DFT results

| crystal | system | theory | remark | ⁶⁷Zn NMR quadrupolar coupling parameter C_Q [MHz] |
|---|---|---|---|---|
| amorphous InGaZnO4 of low density (5.24 g/cm³) | Zn atom (bonded to 4 O; 3.49 Å from the defect) at an O vacancy (charge 0; the missing O was bonded to 2 Ga and 1 Zn; nearest metals Ga at 1.4 Å, Ga at 1.6 Å, Zn at 2.2 Å, Ga at 3.3 Å and In at 3.3 Å) | HSE06 on r²SCAN geometries | such values missed their lab check; a learned potential made the glass | 28.7 |